First-principles data

formula	space group	theory	remark	energy of mixing from Cr and Mo in the Im-3m structure [meV/atom]
Cr3Mo	Fm-3m	DFT-PBE	doubtful: it includes the strain energy of another functional's geometry	56.98